Computed values

Compound  Symmetry  System  Functional  Remark  Surface energy [J/m²]
VCr  Imma  (110) slab, 9.4 Å thick film  vdW-DF-cx  doubtful: it includes the strain energy of another functional's geometry  3.61
Hf2Au3  I4/mmm  (110) slab, 7.3 Å thick film  HISS  doubtful: it includes the strain energy of another functional's geometry  1.51
Ca2Pd2Ga  C2/c  (010) surface, 8.5 Å film  GGA-PBEsol  -  1.11
Ti2SnN  P63/mmc  (11-20) slab, 4.7 Å thick film  HSE  doubtful: it includes the strain energy of another functional's geometry  1.61